Computed values

compound, symmetry, case, functional, result, expt.
copper disulfide, Pa-3, "V_Cu (q = 0) defect, 24-atom supercell", PBE, "near-Fermi-level density of states (DOS, window half-width ≈ 0.4 eV) 0.505 states/eV per atom", -
TiO2(B), C2/m, "(001) surface, 12.5 Å film", PW91, conduction band minimum below the vacuum level 4.23 eV, "TiO2 (rutile, P42/mnm): electron affinity = 4 eV (single crystal, vacuum-reduced n-type, derived using Au work function 4.9 eV, Au Schottky barrier height)"
Al2In2N3P, Pmm2, -, r2SCAN, "near-Fermi-level density of states (DOS, window half-width ≈ 0.4 eV) 0.060 states/eV per atom", -
NiAs-type nickel selenide (10-10) surface, -, 9.4 Å slab, PW91, surface energy per unit area 0.65 J m⁻², -